{"compound": "single In adatom on the Mo(100) surface", "method": "DFT (PBEsol)", "nearest-neighbor Mo distance at the saddle point of the minimum-barrier hop [Å]": 2.75, "adatom z coordinate at the saddle point of the easiest hop, with the clean surface's topmost atom at z = 0 [Å]": 2.08, "Bader charge in the transition state (TS) of the easiest hop [e]": 0.01, "absolute Hirshfeld spin moment of the adatom at the saddle point of the easiest hop [μB]": 0.00}